Computed values

Crystal; Space group; Method; Remark; Result
orthorhombic VNbB₄; Immm; DFT-PBEsol; -; mean atomic volume 8.4 A^3/atom
tetragonal Zn₇BaS₈; P4̄m2; DFT-HSE06; -; calculated minimum vertical gap between the valence and conduction bands 2.55 eV
tetragonal Cs₂Te₂Cl; P4/mmm; PET-MAD, harmonic (on a structure that the potential relaxed and DFT didn't); -; "frequency of the softest zone-centre optic mode with a machine-learning interatomic potential (negative when imaginary) 33 1/cm; highest Γ-point phonon frequency without LO-TO splitting (machine-learning potential) 142 1/cm; phonon ω_min over cell-doubling q (ML potential, < 0 if imaginary) 14 1/cm; largest imaginary phonon frequency from a machine-learning potential (given as negative, 0 if none) -43 1/cm; MLIP maximum phonon frequency 142 1/cm"
hexagonal Ta₃KO₅F₆; P6̄; DFT-r2SCAN; without LO-TO splitting; top zone-centre optical mode 921 1/cm
cubic OsWTa₂; Fm3̄m; DFT-r2SCAN; -; phonon-limited resistivity at room temperature along the most conductive direction (r2SCAN) 8.65 μΩ-cm
monoclinic Zn₂NH₂F₃; Cm; r²SCAN, of the electrons alone, at long wavelengths; -; "n_max − n_min 0.065; n 1.577"
monoclinic AlNaSeS; Cc; DFT-r2SCAN; -; heat of formation -1.32 eV/atom
rhombohedral LuLiO₂; R3̄m; DFT-HSE06; -; calculated minimum vertical gap between the valence and conduction bands 6.30 eV
cubic ZnBa₂TeO₆; Fm3̄m; G0W0@r²SCAN, before the exciton; -; calculated G0W0 band gap without excitonic effects 3.22 eV
orthorhombic Au₃Hf; Pmmn; DFT-r2SCAN; -; net spin moment 0.00 Bohr magnetons per atom
monoclinic NaAsF₆; Cm; DFT-r2SCAN; -; "electronic part of the relative permittivity (εel) 1.73; wavenumber of the lowest optical phonon at the Γ point 28 1/cm; highest optical phonon frequency for q → 0 including the nonanalytic term 732 1/cm"
tetragonal SnLa₂S₄; I4̄2d; DFT-r2SCAN; -; heat of formation -1.88 eV/atom